First-principles data

tetragonal Pd5SnP (P4/mmm), cell and coordinates from the r²SCAN meta-GGA / LAK + Boltzmann transport with a constant relaxation time (remark: the same calculation in r2SCAN missed its lab check on Hall coefficients for a constant mean free path; the mean Hall coefficient's sign depends on the scattering that is assumed) / ordinary RH at 295 K (H ∥ a, low-field limit, negative if electron-like) 1.96 ×10⁻¹⁰ m³/C / ordinary Hall coefficient R0 in the low-field limit (T = 295 K, H ∥ c, negative for electrons) -0.820 ×10⁻¹⁰ m³/C / directional mean of the ordinary Hall coefficient for ωcτ ≪ 1 at 295 K (RH < 0 for electrons) 1.03 ×10⁻¹⁰ m³/C
free pair of neutral nickel and tantalum atoms, ΔE = E_pair − ΣE_atom, lowest electronic state identified / scalar-relativistic CCSD(T) (remark: not checked against measurements; lacks spin-orbit coupling, which matters here) / pair potential V(r) at r = 1.3 Å 26.04 eV / pair potential V(r) at r = 1.4 Å 14.37 eV / pair potential V(r) at r = 1.5 Å 7.419 eV / pair potential V(r) at r = 1.6 Å 3.479 eV / pair potential V(r) at r = 1.8 Å -0.730 eV / pair potential V(r) at r = 2 Å -1.716 eV
clean Ru(0001), reaction [C6H5N]H* + SiH(NMe2)3 → [C6H5N]SiH(NMe2)2* + HNMe2 (SiH(NMe2)3 = tris(dimethylamino)silane) at a full inhibitor layer of aniline (bound by aniline → C6H6N* + ½ H2; 1.9 per nm²), in-plane cell area 1.57 nm², pressure of the gas 10 Pa / transition-state theory on r2SCAN+rVV10 (remark: not checked against measurements; with estimated vibrations) / log10 of the prefactor of the reaction from the adsorbed state in s⁻¹ at 250 °C 10.4 / log10 of the rate constant from the adsorbed state in s⁻¹ at 250 °C 0.9
wurtzite AlN doped with 33.3% Lu on the cation sites, (0001) layer biaxially strained by +2%, one Al32Lu16N48 quasirandom cell, no configurational averaging / HSE06 on r2SCAN+rVV10 geometries (remark: this method missed its lab check) / calculated band gap (counting any defect levels) 4.07 eV
amorphous multicomponent oxide with In, Ga and Zn cations in a mole ratio of 4:1:1, O atom (bonded to 3 In; 3.60 Å from the defect) at interstitial H (charge -1; as a hydroxyl; nearest metals In at 2.3 Å, Zn at 2.4 Å, In at 2.6 Å, In at 2.7 Å and In at 3.4 Å) / DFT (r2SCAN) (remark: such values missed their lab check; a learned potential made the glass; it may ionize in a larger cell; metals trap two of the electrons, and in HSE06 such forms are almost never as stable as charge +1; includes a lasting rearrangement of the glass) / ¹⁷O NMR quadrupolar coupling parameter C_Q 5.63 MHz / quadrupolar asymmetry parameter ηQ 0.31
Co substituting for Cu at the (101)[010] symmetric tilt grain boundary in θ-CuAl2, substituting for Cu 2.0 Å from the boundary plane, one solute atom per 0.92 nm² / DFT (r2SCAN) (remark: not checked against measurements; a lower structure of the clean boundary exists) / segregation energy from substitutional solution in the CuAl2 bulk (negative when the solute is bound) -0.20 eV
polycrystalline fcc Ir BEOL interconnect line with a 1 nm non-conducting liner, trench twice as deep as wide, 295 K, diffuse walls, grain length three times the conductor's width / LAK + a Boltzmann-Landauer line model (remark: not checked against measurements; some of the line model's inputs missed their lab checks; the functionals differ widely on the bulk resistivity) / line resistance per unit length at 12 nm trench width 478 Ω/μm
amorphous multicomponent oxide with In, Ga and Zn cations in a mole ratio of 1:2:1, In atom (bonded to 6 O; 3.61 Å from the defect) at an O vacancy holding two H (charge +2; as one H on metal and a hydroxyl; the missing O was bonded to 1 Ga and 3 Zn; nearest metals Zn at 1.8 Å, Zn at 1.9 Å, Zn at 2.1 Å, Ga at 2.4 Å and In at 3.4 Å) / LAK on r2SCAN geometries (remark: such values missed their lab check, which had only other elements; a learned potential made the glass) / C_Q(¹¹⁵In) -203 MHz
LiTaO3 (space group R3c), 180° domain boundary on (10-10), X-wall configuration, biaxial strain η = +2% in the plane perpendicular to the spontaneous polarization / DFT (r2SCAN) / 2ξ (tanh wall profile) 2.6 angstrom
[Pd(C3H4N2)(H2O)3]2+ (solvent: water), square planar, singlet, ligand bound by 1 ring N, protonated at ring N; ligand, in any protonation state: imidazole / B3LYP-D4/C-PCM with no outer waters / r(O–H) for the most positive H 0.975 angstrom / ZPVE 396.6 kJ mol⁻¹ / CN_Pd 4
4H polytype of SiC (P6₃mc) with gallium substituted for 2.08% of its silicon atoms (1.0×10²¹ dopants per cm³), periodically repeated neutral dopants, h site coordinated by 4 C, r2SCAN lattice constants of the pristine host, site symmetry 3m, no SOC / HSE06 on r2SCAN geometries (remark: this method missed its lab check; another form is close in energy, and other methods may prefer it) / calculated energy gap change of the dopant-free host with an equal number of holes in a homogeneous neutralizing background -0.030 eV / m*h,opt of the undoped host at matched carrier density with jellium compensation 0.986 mₑ / unscreened plasma frequency ħω_p (undoped host, same hole density, compensating jellium) 1.19 eV
gas-phase reaction TaF2Cl3 → TaFCl3 + F / a collision-limit estimate on CCSD(T)//PBE0-D3(BJ) (remark: not checked against measurements) / log10 of an upper bound on the high-pressure rate constant in s⁻¹ at 200 °C -41.6 / log10 of an upper bound on the high-pressure rate constant in s⁻¹ at 300 °C -31.1 / log10 of an upper bound on the high-pressure rate constant in s⁻¹ at 400 °C -23.8
the aqueous cleavage of the Si-N bond of Si(OH)3-NHSi(CH3)3 (a cluster model of SiCN) by water, 3 further explicit waters, in pure water, an alternative to the lowest path found, associative path / LC-ωPBE-D3(BJ)/SMD//B3LYP-D4 (remark: this method missed its lab check; ωB97M-V's Si-N barriers are far below those from measured etch rates) / Gibbs free energy barrier at 25 °C (largest rise from the reactants or any preceding minimum) 85.3 kJ mol⁻¹
otherwise clean Si0.5Ge0.5(001)-(2×1) coherently strained to Si (−2.0% strain), reaction Cl* + H* → HCl(g) (recombinative desorption) at the two atoms of one dimer (Si-Cl and Ge-H), in-plane supercell area 2.36 nm² / r2SCAN+rVV10 (remark: one random arrangement of the alloy) / zero-point vibrational energy (ZPVE) correction to the reaction energy for forming the separated products -0.07 eV
OH⁻-mediated W–O bond scission in the WO3 model cluster WO2(OH)-OWO2OH in water, 1 further explicit water, etchant at 1 mol/L, hydrolysis / ωB97M-V/C-PCM//B3LYP-D4 (remark: this method missed its lab check; the change with temperature is unreliable; the metal has fewer neighbors than in many solids, so may react far more easily than its film; the metal may hold too few waters; with so few waters the separated reactants lie too high, so the etchant seems too reactive; ωB97M-V's barriers on metals are below measured ones; forms with a further bridge, which can be much lower, were left out) / base-10 logarithm of the per-bond Eyring rate in s⁻¹ at 80 °C and an etchant concentration of 1 mol L⁻¹ 12.9
wurtzite Al0.75Sc0.25N doped with 50% Ga on the cation sites, 0 GPa, Ga24Sc12Al12N48 quasirandom supercell, single configuration / hybrid DFT (HSE06) (remark: the same calculation in r2SCAN+rVV10 missed its lab check) / high-frequency relative permittivity ε∞ perpendicular to c 5.06 / ion-clamped dielectric constant parallel to c 5.22
interstitial Cl in amorphous In-Ga-Zn oxide (In:Ga:Zn = 1:3:6), at a site where it rests at charge -1 as a chloride ion, with Cl bonded to In at 2.46 Å, Zn at 2.50 Å, Zn at 2.53 Å, Zn at 2.73 Å, Fermi level at the conduction band minimum, against ½Cl2 / DD-PBE0 (remark: a learned potential made the glass; not checked against measurements; one site in one model) / ΔEf (charge -1) -1.92 eV
a-Al2O3 (7.2 OH/nm²), reaction ethanedithiol → C2H5S2* + H* (by S-H scission; ethanedithiol = 1,2-ethanedithiol), in-plane cell area 1.11 nm², pressure of the gas 10 Pa / transition-state theory on optB88-vdW//r2SCAN+rVV10 (remark: r2SCAN+rVV10 missed its lab check on sticking probabilities; one patch of a glass that a learned potential made; the product can fall back, so it assumes a further step that takes 1 s; the slab has a lower form; with estimated vibrations) / log10(r_net / s⁻¹) per site at 150 °C, competing reactions neglected -5.5 / log10(r_net / s⁻¹) per site at 250 °C, competing reactions neglected -7.4 / log10(r_net / s⁻¹) per site at 350 °C, competing reactions neglected -8.7 / log10(r_net / s⁻¹) per site at 450 °C, competing reactions neglected -9.7
methylated amorphous SiO2 (a model of SiOCH), with 2.8 Si-CH3 and 1.4 OH per nm², GeH4 adsorbed, 1.45 nm² cell / transition-state theory on HSE06-D3(BJ)//r2SCAN+rVV10 (remark: not checked against measurements; one patch of a glass that a learned potential made; the slab may have a lower form) / molecular desorption activation energy from the local Arrhenius slope at 250 °C 0.29 eV / log10 of the molecular desorption rate constant in s⁻¹ at 150 °C 10.4 / log10 of the molecular desorption rate constant in s⁻¹ at 250 °C 11.1 / log10 of the molecular desorption rate constant in s⁻¹ at 350 °C 11.5 / log10 of the molecular desorption rate constant in s⁻¹ at 450 °C 11.8
gas-phase reaction Mo(NH2)4⁻ → Mo(NH2)3 + NH2⁻ / ωB97M-V//ωB97X-D3(BJ) (remark: not checked against measurements; a ground state's spin is unsure) / energy change on dissociation at 0 K 2.45 eV
gas-phase reaction Al(CH3)3 + Si(OOH)(OSiH3)3 → Al(OOSi(OSiH3)3)(CH3)2 + CH4, second reactant: a molecular model of a hydroperoxide; surface modeled: silica / ωB97M-V//ωB97X-D3(BJ) (remark: not checked against measurements; another of the model's groups binds in the highest saddle, which may lie too low) / enthalpy of activation at 298 K (singlet pathway, from separated reactants) -45.5 kJ mol⁻¹
the gas-phase dissociation SiMeBr3⁺ → SiMeBr2⁺ + Br / ωB97M-V//ωB97X-D3(BJ) (remark: not checked against measurements) / energy change on dissociation at 0 K 0.98 eV
the gas-phase reaction Zr(NHtBu)(NMe2)3 → Zr(NMe2)3 + NHtBu / CCSD(T)//PBE0-D3(BJ) (remark: not checked against measurements) / BDE at 298 K 401.1 kJ mol⁻¹
aqueous cleavage of the Si-N bond of Si(NH2)3-NH2 (a cluster model of silicon nitride) by NH2OH (by its O), 3 additional explicit water molecules, 1 M etchant, associative mechanism / DLPNO-CCSD(T)/CBS//B3LYP-D4 plus ωB97M-V/SMD solvation (remark: this method missed its lab check) / Gibbs free energy of the reactant complex relative to the separated reactants at 25 °C 15.9 kJ mol⁻¹ / activation free energy from the separated reactants to the first transition state (Si–O bond formation) at 25 °C 68.8 kJ mol⁻¹ / Gibbs free energy of the intermediate (adduct) relative to the separated reactants at 25 °C 1.0 kJ mol⁻¹ / Gibbs free energy of TS2 (Si–N bond cleavage) relative to the separated reactants at 25 °C 6.8 kJ mol⁻¹ / ΔG of the product complex vs. separated reactants (25 °C) -41.4 kJ mol⁻¹
Si40O40N18C10H14 model of amorphous SiOCN with 11 at.% hydrogen, reaction Si-C + H2O → Si-OH + H-C of one molecule with one Si-C bond, for the bond that gave the lowest TS in the search / r2SCAN+rVV10 (remark: barely checked against measurements; the glass is a bond-switching model; probably about 0.2 eV too low, to judge by coupled cluster on molecules) / Ea (from the molecule's lowest state next to the bond) 1.07 eV
extra Rh atom in fluorosilicate glass (SiOF) with 7% F, charge state q = 0, lowest-energy site per supercell, averaged over supercells / r2SCAN+rVV10 on r2SCAN geometries (remark: not checked against measurements; the glass is a bond-switching model) / solution energy referenced to bulk Rh 4.23 eV / dissolution energy with respect to a free Rh atom -1.56 eV
free pair of neutral gallium and technetium atoms, ΔE = E_pair − ΣE_atom, lowest electronic state identified / scalar-relativistic Hartree-Fock (remark: not checked against measurements) / pair potential V(r) at r = 2.2 Å 0.806 eV
gas-phase DEA pathway from ZrCl2(OH)2 to the fragment anion OH⁻ and its neutral counterpart ZrCl2(OH) / PBE0-D3(BJ)//ωB97X-D3(BJ) (remark: not checked against measurements) / 0 K thermochemical threshold energy 3.67 eV
orthorhombic NiSi (Pnma), ideal stoichiometry / r2SCAN + transition-state theory with r2SCAN vibrations (remark: this method missed its lab check on diffusion in compounds; a lower path may exist) / activation energy for net-transport (non-tracer) diffusion of Ni along the c axis at 300 °C 3.39 eV / log10 D_Ni (cm²/s) at 100 °C, ∥ c, net transport, not tracer -45.0 / log10 D_Ni (cm²/s) at 300 °C, ∥ c, net transport, not tracer -29.0 / log10 D_Ni (cm²/s) at 400 °C, ∥ c, net transport, not tracer -24.6 / frequency factor D0 for net transport of nickel along c, as distinct from tracer diffusion 6 cm²/s / activation volume for net-transport (non-tracer) diffusion of Ni along the c axis 0.62 atomic volumes
gaseous CoH2F, name: fluorodihydridocobalt / B2GP-PLYP-D3(BJ)//ωB97X-D3(BJ) (remark: not checked against measurements; the double hybrid and the other functionals disagree; a ground state's spin is unsure; a species has a lower, rearranged form) / IP_vert 10.73 eV
borophosphosilicate glass with three B and two P to 14 Si (modelled as Si28B6P4O75), one CH4 molecule, at one cell's lowest site, centred 2.97 Å from the nearest atom of the undisturbed glass, closest contact H to O 2.52 Å / rev-vdW-DF2 on r2SCAN+rVV10 geometries (remark: not checked against measurements; the glass is a bond-switching model) / binding energy of the dissolved species in the host (free gas as zero, negative if bound) -0.22 eV
clean Mo(110), reaction SiMe2(NMe2)2 → C6H17N2Si* + H* (by C-H scission; SiMe2(NMe2)2 = bis(dimethylamino)dimethylsilane), in-plane cell area 1.12 nm² / rev-vdW-DF2//r2SCAN+rVV10 (remark: r2SCAN+rVV10 missed its lab check on barriers) / ΔE‡ relative to the separated reactants -1.28 eV